monoclinic YScGa2N4 in Cm, at 3 GPa
functional: PBE
longest N–X distance (X = first-shell neighbor): 2.329 Å
(V − V_0)/V_0: -2.004 %